Simulation summary

## bare tungsten(110), reaction Mo(cht)(CO)3 → C10H7MoO3* + H* (by C-H scission; Mo(cht)(CO)3 = tricarbonyl(cycloheptatriene)molybdenum) at a full inhibitor layer of butanethiol (bound by BuSH → C4H9S* + ½ H2; 6.1 per nm²), 10 Pa gas pressure, 1.48 nm² cell
transition-state theory on r2SCAN+rVV10 results
remark: not checked against measurements; from a constrained structure, not a true saddle; its electronic state is in doubt; the inhibitors move aside, over an unknown barrier; with estimated vibrations
Arrhenius activation energy for reaction from the adsorbed state (250 °C): 6.81 eV
base-10 logarithm of the Arrhenius A factor for reaction from the adsorbed precursor state in s⁻¹ at 250 °C: 9.4
log10 of the forward rate constant from the adsorbed state (s⁻¹) at 250 °C: -56.2

## bare TiN(100), reaction [C6H5S]* + Mo(CO)6 → [C6H5S]Mo(CO)5* + CO at a full inhibitor layer of benzenethiol (bound by PhSH → C6H5S* + ½ H2; 2.8 per nm²), 1.78 nm² cell, gas at 10 Pa
transition-state theory on optB88-vdW//r2SCAN+rVV10 results
remark: not checked against measurements; an unconfirmed saddle; its electronic state is in doubt; with estimated vibrations
Arrhenius activation energy for reaction from the adsorbed state (250 °C): 1.06 eV
log10 of the forward rate constant from the adsorbed state (s⁻¹) at 250 °C: 0.4

## amorphous SiO2 with 4.1 OH per nm², reaction [C4H12NSi]* + CoCp(CO)2 → [C4H12NSi]Co(C5H5)(CO)* + CO (CoCp(CO)2 = dicarbonyl(cyclopentadienyl)cobalt) at a full inhibitor layer of bis(dimethylamino)dimethylsilane (bound by SiMe2(NMe2)2 + H* → SiC4H12N* + C2H7N; 2.1 per nm²), 1.45 nm² cell, gas at 10 Pa
transition-state theory on r2SCAN+rVV10 results
remark: not checked against measurements; one patch of a glass that a learned potential made; the slab has a lower form; with estimated vibrations
Arrhenius activation energy for reaction from the adsorbed state (250 °C): 2.00 eV
base-10 logarithm of the Arrhenius A factor for reaction from the adsorbed precursor state in s⁻¹ at 250 °C: 12.8
log10 of the forward rate constant from the adsorbed state (s⁻¹) at 250 °C: -6.5
log10 kr (reverse reaction, kr in s⁻¹) at 250 °C: 11.9
Arrhenius activation energy for desorption of the gaseous product at 250 °C: 0.20 eV
log10 of the prefactor of desorption of the gaseous product in s⁻¹ at 250 °C: 14.8

## amorphous HfO2 with 6.7×10¹⁴ OH/cm², reaction O-H* + Hf(NO3)4 → O-Hf(NO3)3* + HNO3 at a full inhibitor layer of (dimethylamino)trimethylsilane (bound by SiMe3(NMe2) + H* → SiC3H9* + C2H7N; 2.5 per nm²), 10 Pa gas pressure, 1.19 nm² cell
transition-state theory on optB88-vdW//r2SCAN+rVV10 results
remark: not checked against measurements; from a constrained structure, not a true saddle; one patch of a glass that a learned potential made; with estimated vibrations
Arrhenius activation energy for reaction from the adsorbed state (250 °C): 1.04 eV
log10 of the forward rate constant from the adsorbed state (s⁻¹) at 250 °C: 0.0
log10 of the fraction of impinging molecules that react at 250 °C: -10.5

## bare copper(111), reaction Ru(EtCp)2 → Ru(EtCp)* + EtCp* (Ru(EtCp)2 = bis(ethylcyclopentadienyl)ruthenium) at a full inhibitor layer of imidazole (bound by imidazole → C3H3N2* + ½ H2; 6.1 per nm²), 10 Pa gas pressure, 1.48 nm² cell
transition-state theory on r2SCAN+rVV10 results
remark: not checked against measurements; a surface atom is drawn up, over an unknown barrier; from a constrained structure, not a true saddle; with estimated vibrations
Arrhenius activation energy for reaction from the adsorbed state (250 °C): 4.65 eV
base-10 logarithm of the Arrhenius A factor for reaction from the adsorbed precursor state in s⁻¹ at 250 °C: 13.9
log10 of the forward rate constant from the adsorbed state (s⁻¹) at 250 °C: -30.9
log10 of the fraction of impinging molecules that react at 250 °C: -43.7

## bare ruthenium(0001), reaction HfCp2Me2 → C12H15Hf* + H* (by C-H scission; HfCp2Me2 = bis(cyclopentadienyl)dimethylhafnium) at a full inhibitor layer of acetylacetone (enol) (bound by Hacac → C5H7O2* + ½ H2; 2.5 per nm²), less one molecule per cell,, 10 Pa gas pressure, 1.57 nm² cell
transition-state theory on rev-vdW-DF2//r2SCAN+rVV10 results
remark: not checked against measurements; with estimated vibrations
Arrhenius activation energy for reaction from the adsorbed state (250 °C): 0.84 eV
log10 of the forward rate constant from the adsorbed state (s⁻¹) at 250 °C: 5.0
log10 kr (reverse reaction, kr in s⁻¹) at 250 °C: 5.1
log10 of the fraction of impinging molecules that react at 250 °C: -4.6